Computed values

MgO (magnesium monoxide) (Fm-3m), F_O–Na_Mg complex, charge 0, atom: O with 5 Mg at 2.00 to 2.09 Å and 1 Na at 2.19 Å, 2.2 Å from the defect by HSE06 ΔSCF on r2SCAN geometries (remark: such values missed their lab check) => O 1s core-level binding energy shift from the defect-free crystal -0.47 eV
bare hexagonal La2O3(0001), O atom (bonded to Mo, and to La of the surface; one of 2 alike) of intact adsorbed MoO2Cl2, coverage 0.83 per nm² by r2SCAN ΔSCF on r2SCAN+rVV10 geometries (remark: its lab check passed, but had no case like this; the substrate's O line converged slowly; a little less sure, as it converged slowly) => O 1s CLS relative to the substrate component 2.29 eV, final-state contribution to the O 1s core-level shift relative to the substrate peak 0.10 eV
indium zinc oxide (amorphous, 1 In per 2 Zn), O atom (neighbours Zn at 1.92 Å (which has 3 O), Zn at 1.93 Å (4 O), Zn at 1.97 Å (4 O), Zn at 2.13 Å (5 O); 3.31 Å from the defect) at an O vacancy (charge +2; the missing O was bonded to 1 In and 3 Zn; nearest metals Zn at 2.3 Å, In at 2.4 Å, Zn at 2.8 Å, Zn at 2.9 Å and Zn at 3.0 Å) by LAK ΔSCF on r2SCAN geometries (remark: not checked against measurements; a learned potential made the glass; without the cell's charged background, about 0.2 eV higher per unit of positive charge) => O 1s XPS binding energy shift vs. the mean over O atoms in the defect-free film 0.49 eV
amorphous mixed oxide of indium, gallium and zinc in the atomic proportions 1:3:2, O atom (neighbours Ga at 1.85 Å (which has 4 O), Ga at 1.90 Å (4 O), Zn at 1.92 Å (4 O); 2.28 Å from the defect) at an O vacancy (charge 0; the missing O was bonded to 1 In, 1 Ga and 2 Zn; nearest metals In at 1.5 Å, Zn at 1.8 Å, Ga at 2.0 Å, Zn at 2.5 Å and Ga at 3.6 Å) by LAK ΔSCF on r2SCAN geometries (remark: not checked against measurements; a learned potential made the glass) => O 1s XPS binding energy shift vs. the mean over O atoms in the defect-free film 0.08 eV
HfO2/SiO2 on Si(110), O atom (bonded to 4 Hf at 2.10 to 2.38 Å; 2.7 Å from the defect's centre; 4.2 Å into the amorphous HfO2 from the SiO2/HfO2 interface nearest the channel's lower face) at an O vacancy (charge 0; 4.8 Å into the amorphous HfO2 from the SiO2/HfO2 interface nearest the channel's upper face) in a stack by PBEsol ΔSCF on HSE06 geometries (remark: atoms' shifts narrowly missed their lab check; one small model of the interface; not converged with the cell's size) => O 1s CLS vs. the same atom with the defect absent 0.27 eV, initial-state contribution to the O 1s core-level shift relative to the same atom without the defect 0.42 eV
a-Al2O3 on a-InGa3Zn2O8, O atom (bonded to 2 Ga at 1.85 Å and 1 Zn at 1.92 Å; 2.8 Å from the defect's centre; 1.4 Å into the amorphous InGa3Zn2O8 from the interface) at interstitial O (charge -2; 0.8 Å into the amorphous InGa3Zn2O8 from the interface) in a stack by PBEsol ΔSCF on HSE06 geometries (remark: atoms' shifts narrowly missed their lab check; one small model of the interface; includes a wider rearrangement of the stack; atoms move off their sites) => O 1s CLS vs. the same atom with the defect absent -0.40 eV, initial-state contribution to the O 1s core-level shift relative to the same atom without the defect -0.34 eV, core-hole screening contribution to the O 1s shift with respect to the same atom in the absence of the defect -0.06 eV
amorphous In-Ga oxide (In:Ga = 2:1), O atom (neighbours Ga at 1.92 Å (which has 4 O), In at 2.23 Å (6 O), In at 2.27 Å (5 O), In at 2.40 Å (6 O); 2.77 Å from the defect) at an O vacancy holding one H (charge +1; as H on metal; the missing O was bonded to 1 In and 2 Ga; nearest metals Ga at 1.9 Å, Ga at 2.5 Å, In at 2.6 Å, In at 2.9 Å and Ga at 3.6 Å) by HSE06 ΔSCF on r2SCAN geometries (remark: not checked against measurements; a learned potential made the glass; without the cell's charged background, about 0.2 eV higher per unit of positive charge) => O 1s XPS binding energy shift vs. the mean over O atoms in the defect-free film 0.69 eV
clean β-Si3N4(0001) surface, O atom (bonded to C and Al, and to Si of the surface) of intact adsorbed AlMe2(OiPr), at a coverage of 0.67/nm² by HSE06 ΔSCF on r2SCAN+rVV10 geometries (remark: not checked against measurements; the surface is metastable, as it has a lower form; at best metastable, as a reacted form is lower) => O 1s XPS chemical shift vs. the O atom bonded to C and Al in gas-phase dimethylaluminium isopropoxide (DMAI) 2.38 eV
monoclinic HfO2(010) sandwiched between TiN(001) electrodes with an excess of 3.7 O atoms/nm², O atom (bonded to 3 Hf at 2.01 to 2.16 Å; 2.7 Å from the defect's centre; 4.1 Å into the monoclinic HfO2(010) from the electrode's outer plane) at H on O's site (2.0 Å into the monoclinic HfO2(010) from the electrode's outer plane) in a stack by PBEsol ΔSCF on r2SCAN geometries (remark: atoms' shifts narrowly missed their lab check; one small model of the interface; the shift's zero is unsure by a few tenths of an eV) => O 1s CLS vs. the average BE 3–5.5 Å from the metal in defect-free m-HfO2(010) -0.11 eV, O 1s binding energy shift due to initial-state effects, taking as reference the mean line 3 to 5.5 Å from the metal in the defect-free monoclinic HfO2(010) film -0.08 eV, final-state contribution to the O 1s core-level shift relative to the average line 3 to 5.5 Å from the metal in defect-free monoclinic HfO2(010) -0.03 eV
hydroxylated α-cristobalite SiO2(101) (single silanols, 4.9 OH/nm²), O atom (in C12H29O4Zr; bonded to H, C and Zr; donating an H bond to O) of reacted Zr(OiPr)4 (turned into C12H29O4Zr (with H from the slab, on O)), at a coverage of 0.61/nm² by r2SCAN ΔSCF on r2SCAN+rVV10 geometries (remark: not checked against measurements; other products may be lower) => core-level O 1s binding-energy shift (relative to O bonded to C and Zr in gaseous Zr(OiPr)4) 2.05 eV, initial-state part of the O 1s shift (relative to O bonded to C and Zr in gaseous Zr(OiPr)4) 1.98 eV, final-state (screening) part of the O 1s shift (relative to O bonded to C and Zr in gaseous Zr(OiPr)4) 0.07 eV
HfO2/SiO2 on Si0.75Ge0.25(001) strained to Si, O atom (bonded to 2 Si at 1.65 to 1.66 Å with an angle of 144°; 5.8 Å from the defect's centre; 0.1 Å into the Si0.75Ge0.25 from the Si0.75Ge0.25/SiO2 interface at the channel's upper face) at interstitial H (charge 0; spin moment 1 μB; 1.4 Å into the amorphous SiO2 from the Si0.75Ge0.25/SiO2 interface at the channel's upper face) in a stack by r2SCAN ΔSCF on HSE06 geometries (remark: atoms' shifts narrowly missed their lab check; one small model of the interface; the alloy is an ordered stand-in; the mean of any spin-split line) => O 1s CLS vs. the same atom with the defect absent -0.02 eV
indium gallium oxide (amorphous, 3 In per 1 Ga), O atom (neighbours Ga at 1.86 Å (which has 4 O), In at 2.07 Å (6 O), In at 2.09 Å (6 O); 2.92 Å from the defect) at an O vacancy (charge +2; the missing O was bonded to 4 In; nearest metals In at 2.5 Å, In at 2.6 Å, In at 2.7 Å, In at 2.8 Å and Ga at 2.9 Å) by LAK ΔSCF on r2SCAN geometries (remark: not checked against measurements; a learned potential made the glass; without the cell's charged background, about 0.2 eV higher per unit of positive charge) => O 1s XPS binding energy shift vs. the mean over O atoms in the defect-free film -0.11 eV